formula & symmetry & system & theory & remark & result \\
\hline
zinc oxide & - & substitutional iridium impurity at the zinc site (Ir_{Zn}), charge +1, spin 1, about Cs symmetry, nucleus: Zn with 4 O at 1.96 to 1.97 Å, 3.43 Å from the atom with the most spin, mean of 2 alike & DD-PBE0 on HSE06 geometries & - & C_Q(⁶⁷Zn) 3.82 MHz; N↑ − N↓ in the atom's Voronoi cell 0.008 electrons \\
wurtzite GaN & P63mc & Mg on Ga's site next to Zn on Ga's site, charge 0, spin 1, about Cs symmetry, nucleus: Zn with 4 N at 1.97 to 2.08 Å, part of the defect, 2.08 Å from the atom with the most spin & HSE06 hybrid DFT & probably depends on the cell's size & C_Q(⁶⁷Zn) 26.3 MHz; EFG asymmetry parameter η 0.70; N↑ − N↓ in the atom's Voronoi cell 0.051 electrons; s-orbital spin population in the atom's PAW sphere -0.015 electrons; site-projected net spin of p character (PAW sphere) 0.020 electrons; d-orbital spin population in the atom's PAW sphere 0.054 electrons \\